Calculated properties

Task: estimate the DD-PBE0 on HSE06 geometries result for an interstitial hydrogen atom complexed with barium at the hafnium position in monoclinic HfO2 (space group P21/c, #14) (charge 0, spin 1/2, about C1 symmetry, nucleus: Ba with 8 O at 2.39 to 3.22 Å and 1 H at 2.95 Å, part of the defect, 4.43 Å from the atom with the most spin) (remark: this charge is never the stable one).
Answer: quadrupole coupling constant eQV_zz/h of ¹³⁷Ba -126 MHz and Voronoi spin population of the atom 0.023 electrons